Simulation summary

Al₂PAs in P3m1, uniaxially strained by -3% along [0001] by DFT-PBEsol => static dielectric constant 11.1
GeSiO₄ in Cmmm, uniaxially strained by +1% along [100] by DFT-PBE => static dielectric constant 13.9
anatase-type zirconium(IV) oxide in I4₁/amd by DFT-PBEsol => static dielectric constant 15.5 [experimental value: ZrO2 (phase not stated): static permittivity 25 (approximate value)]
Cd2BeS3 in P3m1 by DFT-PBEsol => static dielectric constant 9.9
calcium lanthanum sulphide in I4̄2d, +2% biaxial (001) strain at constant perpendicular cell length by DFT-PBEsol => static dielectric constant 22.7
CdZnGe₂O₆ in R3 by DFT-PBEsol => static dielectric constant 15.1
elpasolite dipotassium sodium aluminum hexafluoride, -2.25% biaxial (111) strain at constant perpendicular cell length by DFT-PBEsol => static dielectric constant 6.4
Mg₃SeTe₂ in P3m1 by DFT-PBE => static dielectric constant 7.9
lithium zinc thiophosphate in I4̄, under an applied pressure of 0.5 GPa by DFT-r2SCAN => static dielectric constant 7.2
fluorite calcium difluoride by DFT-r2SCAN => static dielectric constant 7.3 [experimental value: static permittivity 6.8 (at 100 kHz)]
GaAlN₂ (gallium aluminum nitride) in R3̄m, +2% biaxial (0001) strain at constant perpendicular cell length by DFT-PBEsol => static dielectric constant 39.2
MgZnO₂ (magnesium zinc oxide) in R3m, under an applied pressure of 12 GPa by DFT-PBE => static dielectric constant 6.8